First-principles data

With r2SCAN meta-GGA, we obtain for Nb5VPt2 [P-4m2] a G of 95.2 GPa, an elastic modulus (E) of 248 GPa, a Poisson ratio of 0.30, a mass per unit volume of 11.2 g/cm3, a bulk modulus of 210 GPa and a Ranganathan–Ostoja-Starzewski anisotropy index of 0.50.

With r2SCAN+rVV10, we obtain for Ag3TeS3Br [R3m] a m_e* (∥ ab) of 0.25 m0 and an effective mass of electrons along the crystallographic c axis of 0.44 m0.

Calculations on Ni5B2 [C2/c] with r2SCAN meta-GGA yield a mean Bader effective charge Q_B of Ni of 0.09 e and a mean Bader effective charge Q_B of B of -0.23 e.

With r2SCAN shifted to the HSE06 gap with spin–orbit coupling, we obtain for FrTcF8 [P4/nmm] a n_o(589 nm) of 1.85 and an index of refraction along c at a wavelength of 589 nm of 1.82.